Simulation summary

Crystal, Symmetry, Theory, Result
Li6SnGe, P4/mmm, PBEsol, density ρ 3.05 g/cm3; energy above the convex hull of competing phases 21 meV/atom; electronic DOS g(EF) 0.32 per eV per atom
hexagonal Ga1 Hf1 Ni1, P-62m, r²SCAN, density ρ 11.20 g/cm3; energy above the convex hull of competing phases -64 meV/atom; cohesive energy 5.29 eV per atom; electronic DOS g(EF) 0.25 per eV per atom
trigonal Br1 Cl2 O3 Tm1 Y2, P-3m1, r2SCAN+D4, density ρ 5.13 g/cm3; energy above the convex hull of competing phases 9 meV/atom
PbCuOSe, P4/nmm, PBEsol, density ρ 8.05 g/cm3; energy above the convex hull of competing phases 28 meV/atom; electronic DOS g(EF) 0.48 per eV per atom